First-principles data

According to r2SCAN, monoclinic ordered Sn0.625Ge0.375 (Cm) has a mean Ge-site bond distance (CN = 4) of 2.676 angstrom.

At the PBE level, Ge2CO6 (C222) (remark: doubtful) shows a mean Ge-site bond distance (CN = 4) of 1.767 angstrom.

According to r2SCAN, monoclinic Ge2ZnO3 (C2/m) has a mean Ge-site bond distance (CN = 4) of 2.002 angstrom.

At the r2SCAN level, monoclinic GeSi2N4 (P21/m) shows a mean Ge-site bond distance (CN = 4) of 1.829 angstrom.

At the rVV10 level, monoclinic GeZnO2 (P21/m) shows a mean Ge-site bond distance (CN = 4) of 2.061 angstrom.

At the PBEsol level, monoclinic Y2Ge2O7 (C2/m) shows a mean Ge-site bond distance (CN = 4) of 1.757 angstrom.

According to LDA, monoclinic GeSi5 (C2/m) has a mean Ge-site bond distance (CN = 4) of 2.385 angstrom.

According to PBE, monoclinic Pb2Ge3C5 (C2) has a mean Ge-site bond distance (CN = 4) of 2.015 angstrom.